Task: estimate the DFT-HSE06 result for Mg on Si's site next to Si on C's site in 4H-SiC [P63mc] (4H polytype, charge +1, spin 1/2, on the hexagonal site of Si and the quasi-cubic site of C, about Cs symmetry, nucleus: Si with 3 C at 1.86 to 1.89 Å and 1 Si at 2.47 Å, 2.47 Å from the atom with the most spin, mean of 2 alike) (remark: this charge is never the stable one; the isotropic part lacks core polarization).
Answer: smallest-magnitude principal value of the ²⁹Si hyperfine tensor -81.7 MHz, intermediate-magnitude principal value of the ²⁹Si hyperfine tensor -83.8 MHz and ²⁹Si principal hyperfine coupling constant of largest magnitude -153 MHz

Q: What does DFT-HSE06 give for a Fe-on-Si substitution (Fe_{Si}) in zincblende SiGe (an ordered alloy, charge 0, spin 2, about C3v symmetry, nucleus: Si with 4 Ge at 2.39 to 2.40 Å, 7.86 Å from the atom with the most spin, mean of 6 alike) (remark: the isotropic part lacks core polarization)?
A: The smallest-magnitude principal value of the ²⁹Si hyperfine tensor is -0.90 MHz, the intermediate-magnitude principal value of the ²⁹Si hyperfine tensor is -0.93 MHz and the ²⁹Si principal hyperfine coupling constant of largest magnitude is -1.78 MHz.

Q: What does DFT-HSE06 give for an Au–Te defect pair (Au_{Si}–Te_{Si}) in diamond cubic silicon (charge +1, spin 1, about C3v symmetry, nucleus: Si with 4 Si at 2.32 to 2.36 Å, 3.69 Å from the atom with the most spin, mean of 3 alike) (remark: the ground state is unsure; the isotropic part lacks core polarization)?
A: The smallest-magnitude principal value of the ²⁹Si hyperfine tensor is 2.20 MHz, the intermediate-magnitude principal value of the ²⁹Si hyperfine tensor is 3.33 MHz and the ²⁹Si principal hyperfine coupling constant of largest magnitude is 4.00 MHz.

Task: estimate the DFT-HSE06 result for Si on Ga's site next to Te on P's site in zinc-blende GaP [F-43m] (charge +1, spin 1/2, about C3v symmetry, nucleus: Si with 3 P at 2.24 Å and 1 Te at 2.87 Å, part of the defect and with the most spin) (remark: this charge is never the stable one; the isotropic part lacks core polarization).
Answer: smallest-magnitude principal value of the ²⁹Si hyperfine tensor -181 MHz, intermediate-magnitude principal value of the ²⁹Si hyperfine tensor -181 MHz and ²⁹Si principal hyperfine coupling constant of largest magnitude -321 MHz

Task: estimate the DFT-HSE06 result for an Y-on-Zr substitution (Y_{Zr}) in zircon-type ZrSiO4 (charge 0, spin 1/2, about C1 symmetry, nucleus: Si with 4 O at 1.60 to 1.66 Å, 1.66 Å from the atom with the most spin) (remark: the defect's images may have set the spin's place; the isotropic part lacks core polarization).
Answer: smallest-magnitude principal value of the ²⁹Si hyperfine tensor 21.9 MHz, intermediate-magnitude principal value of the ²⁹Si hyperfine tensor 24.0 MHz and ²⁹Si principal hyperfine coupling constant of largest magnitude 24.9 MHz

Task: estimate the DFT-HSE06 result for Ag on Si's site in beta-Si3N4 [P63/m] (charge +1, spin 2, about Cs symmetry, nucleus: Si with 4 N at 1.71 to 1.76 Å, 1.76 Å from the atom with the most spin, the higher in axial coupling's size of 2 such) (remark: the ground state is unsure; the isotropic part lacks core polarization).
Answer: smallest-magnitude principal value of the ²⁹Si hyperfine tensor 7.23 MHz, intermediate-magnitude principal value of the ²⁹Si hyperfine tensor 7.88 MHz and ²⁹Si principal hyperfine coupling constant of largest magnitude 7.93 MHz